Computed values

Zr3In7 in C2/m, no. 12 / r²SCAN / calculated band gap Eg 0.00 eV